Simulation summary

Sc3Ir3Co3Al2In in Imm2 by PBEsol => calculated VBM–CBM gap 0.00 eV
Ba₂Ag₅LaSe₅S in Cm, No. 8, +0.5% (010) biaxial strain by TASK => calculated VBM–CBM gap 2.21 eV
Sr₃ZnN₂O in P4/mmm, No. 123, at the lattice parameters of Ba₃ZnN₂O by HSE06 => calculated VBM–CBM gap 1.34 eV
YbIn₂Sb₂ in P3̄m1, No. 164, at the lattice parameters of YbCd₂Sb₂ by r2SCAN => calculated VBM–CBM gap 0.00 eV
Mg₄TaNbN₆ in C2, No. 5 by HISS => calculated VBM–CBM gap 3.10 eV
CuHgInS₃ in P1, No. 1 by HSEsol => calculated VBM–CBM gap 0.61 eV
Ba₂AlIn₃Se₄Te₄ in Pm, No. 6 by HSE06 => calculated VBM–CBM gap 2.35 eV
Zn₃CdSTe₃ in Cm, No. 8 by PBEsol => calculated VBM–CBM gap 1.00 eV
YInN2 in I-42d by SCAN => calculated VBM–CBM gap 1.66 eV
MgCrF₆ in R3̄, No. 148 by HSE06 (remark: doubtful) => calculated VBM–CBM gap 3.10 eV
SrAuP in P6₃/mmc, No. 194 by HISS => calculated VBM–CBM gap 0.16 eV
1T-VTe2 in P-3m1, -1.5% biaxial strain in the (0001) plane by r²SCAN+D3(BJ) => calculated VBM–CBM gap 0.00 eV
CdSe (cadmium selenide) in Fm3̄m, No. 225, (001) in-plane biaxial strain of +2%, no out-of-plane cell relaxation by HSE12 (remark: doubtful) => calculated VBM–CBM gap 0.75 eV; vs experiment: unstrained CdSe (phase not stated): band gap 1.8 eV (bulk value)
CdCuOS in P4/nmm, No. 129, (100) in-plane biaxial strain of +1.5%, no out-of-plane cell relaxation by optB88-vdW => calculated VBM–CBM gap 0.00 eV
RbClF₂ in R3̄m, No. 166, at the lattice parameters of KClF₂ by PBEsol => calculated VBM–CBM gap 3.34 eV
SrHOBr in P6₃mc, No. 186, at the lattice parameters of SrHOCl by PBEsol => calculated VBM–CBM gap 4.75 eV